First-principles data

r2SCAN+rVV10 predicts that rhombohedral ScCl₃ (space group R-3, #148) has a Sc root mean square displacement (1D RMSD) at 298 K of 0.142 angstrom and a Cl root mean square displacement (1D RMSD) at 298 K of 0.158 angstrom.